r2SCAN+D3(BJ)-ATM predicts that Cu3Rb2KAs2 (R-3m, #166) has a hole mass (harmonic mean over directions) of 1.104 m_e.
DFT (PBEsol) predicts that ZnCd4Te5 (R3m, #160) has a hole mass (harmonic mean over directions) of 0.148 m_e, a shear modulus (Hill average) of 15.29 GPa, a Young's modulus (Hill average) of 40.95 GPa, an elastic constant C11 of 65.68 GPa and an elastic constant C12 of 31.53 GPa.
rev-vdW-DF2 predicts that Sr3BaI4Br4 (Pm, #6) has a hole mass (harmonic mean over directions) of 0.869 m_e.
AK13 predicts that VTa3Zn6O16 (Cm, #8) (remark: doubtful) has a hole mass (harmonic mean over directions) of 4.247 m_e.
DFT (r2SCAN) gives BaHN (I4mm) a hole mass (harmonic mean over directions) of 0.764 m_e.
DFT (r2SCAN) predicts that La2SrS2F4 (I4/mmm, #139) has a hole mass (harmonic mean over directions) of 0.667 m_e.
AM05 gives AgNaO2 (C2/c, #15) a hole mass (harmonic mean over directions) of 2.523 m_e.
hybrid DFT (HSE06) predicts that GaKO2 (P6_3/mmc, #194) (remark: doubtful) has a hole mass (harmonic mean over directions) of 1.402 m_e.
r2SCAN+rVV10 predicts that Y2MgGeO6 (R-3, #148) (remark: doubtful) has a hole mass (harmonic mean over directions) of 1.149 m_e.
MGGAC gives SnCa2Te3 (Immm, #71) a hole mass (harmonic mean over directions) of 0.317 m_e.
DFT (r2SCAN) gives Cd2Be2SeS3 (Pm, #6) (remark: doubtful) a hole mass (harmonic mean over directions) of 0.529 m_e.
DFT (r2SCAN) gives SnCdAgNaS4 (I-4, #82) (remark: doubtful) a hole mass (harmonic mean over directions) of 0.662 m_e.
r2SCAN+rVV10 predicts that BaPb2F6 (Immm) (remark: doubtful) has a hole mass (harmonic mean over directions) of 2.795 m_e.
DFT (PBEsol) gives MgSrBaTeO6 (Cm, #8) (remark: doubtful) a hole mass (harmonic mean over directions) of 1.232 m_e.
DFT (PBEsol) gives FeCa2H6 (Fm-3m, #225) (remark: doubtful) a hole mass (harmonic mean over directions) of 9.177 m_e.
DFT (PBEsol) gives Cd6S5Se (R3m, #160) a hole mass (harmonic mean over directions) of 0.332 m_e, a shear modulus (Hill average) of 17.14 GPa, a Young's modulus (Hill average) of 46.93 GPa, an elastic constant C11 of 84.54 GPa and an elastic constant C12 of 50.76 GPa.
DFT (r2SCAN) gives NaCs2AsBr5Cl (I4mm, #107) (remark: doubtful) a hole mass (harmonic mean over directions) of 1.853 m_e.
DFT (r2SCAN) gives LiPbIrH6 (F-43m) (remark: doubtful) a hole mass (harmonic mean over directions) of 1.943 m_e.
DFT (r2SCAN) predicts that AlIn4N5 (I-4m2, #119) has a hole mass (harmonic mean over directions) of 0.152 m_e.
DFT (PBEsol) gives CaLiP (P-62m, #189) a hole mass (harmonic mean over directions) of 0.314 m_e, a shear modulus (Hill average) of 43.42 GPa, a Young's modulus (Hill average) of 102.4 GPa, an elastic constant C11 of 97.01 GPa and an elastic constant C12 of 23.65 GPa.
hybrid DFT (HSE06) gives FrKBrCl (P2/m) (remark: doubtful) a hole mass (harmonic mean over directions) of 1.638 m_e.
hybrid DFT (HSE06) predicts that PbZn2GeP4 (I-4, #82) has a hole mass (harmonic mean over directions) of 0.179 m_e and an energy of mixing from ZnGeP2 and ZnPbP2 in the I-42d structure of 10.61 meV/atom.
DFT (r2SCAN) gives AlAgCa2S4 (I-42m, #121) a hole mass (harmonic mean over directions) of 1.846 m_e and a highest zone-centre vibration of the computed cell of 415.0 cm⁻¹.
DFT (PBEsol) gives Ag2BeI2Br2 (Fmm2, #42) (remark: doubtful) a hole mass (harmonic mean over directions) of 0.725 m_e.
DFT (r2SCAN) gives ZnRb2GeTe4 (I-42m, #121) a hole mass (harmonic mean over directions) of 0.693 m_e.
optB88-vdW gives Al3GaInP5 (Imm2, #44) a hole mass (harmonic mean over directions) of 0.300 m_e.
DFT (PBEsol) predicts that AlNaRbCsH6 (F-43m, #216) has a hole mass (harmonic mean over directions) of 0.991 m_e, a shear modulus (Hill average) of 20.33 GPa, a Young's modulus (Hill average) of 48.81 GPa, a highest zone-centre vibration of the computed cell of 1444 cm⁻¹, an energy of mixing from Rb2NaAlH6 and Cs2NaAlH6 in the Fm-3m structure of 3.009 meV/atom and a Poisson's ratio (Hill average) of 0.200.
DFT (r2SCAN) predicts that NaLi2N9 (C2/m) (remark: doubtful) has a hole mass (harmonic mean over directions) of 2.052 m_e.
DFT (PBEsol) gives CaBa4S5 (R-3m, #166) a hole mass (harmonic mean over directions) of 0.655 m_e, a shear modulus (Hill average) of 27.09 GPa, a Young's modulus (Hill average) of 68.52 GPa, an elastic constant C11 of 80.18 GPa and an elastic constant C12 of 28.36 GPa.
rSCAN predicts that BiAuCaSr (F-43m, #216) has a hole mass (harmonic mean over directions) of 0.124 m_e.
TASK gives Al4NPAs2 (P-4m2, #115) a hole mass (harmonic mean over directions) of 0.370 m_e.
DFT (r2SCAN) gives Sn2SrCa2O7 (I4/mmm, #139) a hole mass (harmonic mean over directions) of 1.227 m_e.